DFT results

* monoclinic InGaTe3 (Cc): r2SCAN+rVV10 second-order elastic constant C11 53.4 GPa, second-order elastic constant C12 16.7 GPa, second-order elastic constant C13 16.2 GPa, second-order elastic constant C22 48.5 GPa, second-order elastic constant C23 9.7 GPa, second-order elastic constant C33 65.8 GPa
* YBi7Ti6O24 (P1): r2SCAN meta-GGA second-order elastic constant C24 7.0 GPa, second-order elastic constant C25 0.9 GPa, second-order elastic constant C26 -4.2 GPa, second-order elastic constant C34 8.3 GPa, second-order elastic constant C35 1.5 GPa, second-order elastic constant C36 -2.0 GPa
* monoclinic Y4CNSe2 (P2/m): r2SCAN meta-GGA second-order elastic constant C11 203 GPa, second-order elastic constant C12 62.0 GPa, second-order elastic constant C13 62.6 GPa, second-order elastic constant C22 204 GPa, second-order elastic constant C23 63.4 GPa, second-order elastic constant C33 203 GPa
* monoclinic C12H11Br2CuN3 (P21): r2SCAN+rVV10 second-order elastic constant C44 5.3 GPa, second-order elastic constant C55 7.3 GPa, second-order elastic constant C66 3.6 GPa, second-order elastic constant C15 -0.7 GPa, second-order elastic constant C25 -0.7 GPa, second-order elastic constant C35 1.2 GPa
* monoclinic Ca2AlRhO6 (P21/c): r2SCAN meta-GGA second-order elastic constant C11 296 GPa, second-order elastic constant C12 136 GPa, second-order elastic constant C13 132 GPa, second-order elastic constant C22 289 GPa, second-order elastic constant C23 126 GPa, second-order elastic constant C33 316 GPa
* cubic BaCoZn3 (Pm-3m): r2SCAN meta-GGA second-order elastic constant C11 137 GPa, second-order elastic constant C12 21.9 GPa, second-order elastic constant C44 16.8 GPa
* K3LuV2O8 (P-3m1): r2SCAN meta-GGA second-order elastic constant C11 126 GPa, second-order elastic constant C12 33.1 GPa, second-order elastic constant C13 18.7 GPa, second-order elastic constant C33 84.8 GPa, second-order elastic constant C44 16.1 GPa, second-order elastic constant C14 -6.6 GPa
* La3Au4Al7 (C2/m): r2SCAN meta-GGA second-order elastic constant C11 164 GPa, second-order elastic constant C12 50.0 GPa, second-order elastic constant C13 50.8 GPa, second-order elastic constant C22 178 GPa, second-order elastic constant C23 68.2 GPa, second-order elastic constant C33 154 GPa
* rhombohedral MoTeSe (R3m): r2SCAN+rVV10 second-order elastic constant C11 155 GPa, second-order elastic constant C12 38.3 GPa, second-order elastic constant C13 15.1 GPa, second-order elastic constant C33 43.7 GPa, second-order elastic constant C44 15.1 GPa, second-order elastic constant C14 3.7 GPa
* monoclinic RhGe13Si17P (Pm): r2SCAN meta-GGA second-order elastic constant C44 41.2 GPa, second-order elastic constant C55 70.7 GPa, second-order elastic constant C66 68.4 GPa, second-order elastic constant C15 -0.3 GPa, second-order elastic constant C25 0.0 GPa, second-order elastic constant C35 0.0 GPa
* monoclinic Tl2SiSe2S (C2/m): r2SCAN+rVV10 (remark: elastically unstable) second-order elastic constant C44 5.5 GPa, second-order elastic constant C55 16.0 GPa, second-order elastic constant C66 -1.4 GPa, second-order elastic constant C15 9.7 GPa, second-order elastic constant C25 -0.9 GPa, second-order elastic constant C35 -4.0 GPa
* Mg2MnNbO6 (P1): r2SCAN+U second-order elastic constant C45 -2.3 GPa, second-order elastic constant C46 -1.2 GPa, second-order elastic constant C56 -2.6 GPa